Computed values

At the HSE06 level, an N dangling bond (backed by two Si) near the interface of SiO2 on Si3N4 (model 2) (1.2 angstroms inside the Si₃N₄ (amorphous) from interface 2) (remark: one site in one model; the glass itself may hold the carrier; this method missed its lab check) shows a transition level above valence band of amorphous Si3N4 (+1/0) of 0.11 eV, a transition level below conduction band of amorphous Si3N4 (+1/0) of 4.34 eV, a transition level above valence band of amorphous SiO2 (+1/0) of 2.73 eV and a transition level below conduction band of amorphous SiO2 (+1/0) of 4.75 eV.